Simulation summary

Q: What does r2SCAN+rVV10//rev-vdW-DF2 give for the reaction CH2CH* → C2H2* + H* on Si-terminated NbSi2(10-12) (remark: not checked against measurements)?
A: The surface reaction energy ΔE, each adsorbate in its own cell is -0.14 eV.

Q: What does r2SCAN+rVV10//rev-vdW-DF2 give for SiH3SiH(ads) → SiH3(ads) + SiH(ads) on NiSi2(111) with Si termination (remark: not checked against measurements)?
A: The surface reaction energy ΔE, each adsorbate in its own cell is -0.32 eV.

Q: What does optB88-vdW//r2SCAN+rVV10 give for the reaction Ru(chd)(CO)3 → Ru(chd)(CO)2* + CO* (Ru(chd)(CO)3 = tricarbonyl(1,3-cyclohexadiene)ruthenium) at a full inhibitor layer of butanethiol (bound by BuSH → C4H9S* + ½ H2; 5.7 per nm²), less one molecule per cell, on pristine Ru(0001) (1.57 nm² cell) (remark: not checked against measurements; other bonds change too; the inhibitors move aside, over an unknown barrier)?
A: The reaction energy from the separated reactants to the adsorbed products is -1.03 eV.

Q: What does rev-vdW-DF2 give for dissociation of adsorbed NH into adsorbed H and adsorbed N on Si-terminated RhSi(011) with the MnP structure (b < a < c setting) (remark: not checked against measurements)?
A: The surface reaction energy ΔE, each adsorbate in its own cell is 0.60 eV.

Q: What does rev-vdW-DF2//r2SCAN+rVV10 give for the reaction [C6H6N]* + Hf(MeCp)2Me(OMe) → Me* + [C6H6N]Hf(MeCp)2(OMe) (Hf(MeCp)2Me(OMe) = methoxo(methyl)bis(methylcyclopentadienyl)hafnium) at a full inhibitor layer of aniline (bound by aniline + OH* → C6H6N* + H2O; 4.2 per nm²) on amorphous HfO2 with 6.7 OH per 100 Å² of surface (1.19 nm² cell) (remark: not checked against measurements; one patch of a glass that a learned potential made)?
A: The reaction energy from the separated reactants to the adsorbed products is -0.44 eV and the reaction energy from the separated reactants to the separated products is 0.38 eV.

Task: estimate the rev-vdW-DF2 result for loss of one N atom from adsorbed CH2N to the surface, forming CH2* and N*, on Si-terminated WSi2(112) in the tetragonal phase (remark: not checked against measurements; the surface itself rearranges).
Answer: surface reaction energy ΔE, each adsorbate in its own cell -0.44 eV

Q: What does rev-vdW-DF2//r2SCAN+rVV10 give for the reaction Hf(NMe2)4 → Hf(NMe2)3* + NMe2* (Hf(NMe2)4 = tetrakis(dimethylamido)hafnium) at a full inhibitor layer of methanethiol (bound by MeSH → CH3S* + ½ H2; 6.1 per nm²) on pristine Cu(111) (1.48 nm² cell) (remark: not checked against measurements; a product has no bond to the surface, and might desorb; a surface atom is drawn up, over an unknown barrier; other bonds change too)?
A: The reaction energy from the separated reactants to the adsorbed products is 1.12 eV.

Task: estimate the PBE0-D3(BJ) on r2SCAN+rVV10 geometries result for the reaction Al-O + H2O → Al-OH + H-O of one molecule with one Al-O bond in amorphous Al2SiO5 (at one 1.8 Å bond picked as typical, with the attacked Al bonded to 4 O, and the leaving O to 3 Al at angles of 123° and 127° to the bond) (remark: the same calculation in r2SCAN+rVV10 missed its lab check on reaction energies; a learned potential made the glass; other bonds change too; the search is unsure in glasses with a metal; the attacked bond doesn't fully break).
Answer: ΔE_rxn (vs. free molecule + empty glass, negative = favourable) 0.89 eV